* tin germanide SnGe (space group F-43m, #216): PBE+SOC (remark: doubtful) DOS within ~0.2 eV of E_F 0.044 states/eV per atom
* TiSi (space group Cmmm), +4.5% biaxial strain in the (010) plane: r²SCAN DOS within ~0.2 eV of E_F 0.454 states/eV per atom
* molybdenum tantalum selenide MoTaSe4, ultrathin sheet: GGA-PBE DOS within ~0.2 eV of E_F 0.478 states/eV per atom
* NbSn2S6 (space group P-3m1), at 3 GPa: vdW-DF-cx DOS within ~0.2 eV of E_F 0.259 states/eV per atom
* bismuth ruthenium iron oxide Bi2RuFeO6 (space group R3, #146): RPBE (remark: not the ground state) DOS within ~0.2 eV of E_F 0.652 states/eV per atom, spin polarization P close to the Fermi level 29.73 %, maximum local spin moment 3.669 μ_B
* Mn2PtNi5 (space group P4/mmm): DFT-LDA DOS within ~0.2 eV of E_F 1.302 states/eV per atom, spin polarization P close to the Fermi level 23.18 %, maximum local spin moment 3.005 μ_B
* manganese sulfide MnS (space group P63/mmc, #194), pressure: 2.5 GPa: r²SCAN (remark: doubtful) DOS within ~0.2 eV of E_F 0.088 states/eV per atom
* hafnium titanium sulfide HfTiS4 (space group I-4m2, #119), pressure: 5 GPa: GGA-PBEsol (remark: doubtful) DOS within ~0.2 eV of E_F 0.150 states/eV per atom
* copper lead tin sulfide Cu2PbSnS5 (space group P3m1, #156), pressure: 2 GPa: rSCAN DOS within ~0.2 eV of E_F 0.642 states/eV per atom
* tin mercury titanium telluride SnHgTiTe4 (space group R3m, #160): DFT-LDA DOS within ~0.2 eV of E_F 0.599 states/eV per atom, spin polarization P close to the Fermi level 37.00 %, maximum local spin moment 0.337 μ_B
* PdNi3GeSi3 (space group Pm, #6), (100) plane strained biaxially by -1%: GGA-PBEsol DOS within ~0.2 eV of E_F 0.257 states/eV per atom, strain-induced change in total energy 2.236 meV per atom, average of the two in-plane principal stresses (tension taken as positive) -2.755 GPa
* LaB2 (space group P6/mmm): r²SCAN DOS within ~0.2 eV of E_F 0.546 states/eV per atom, mean magnitude of the group velocity on the Fermi surface 5.383 10⁵ m/s